Computed values

| Formula | Case | Theory | Distance from central La to ligand O [Å] | Smallest angle subtended at lanthanum by two bonded oxygen atoms [degrees] | Largest ∠O–La–O [degrees] |
|---|---|---|---|---|---|
| gaseous La(OAc)3 | name: tris(acetato)lanthanum | ωB97X-D3(BJ) | 2.463 | 53 | 127 |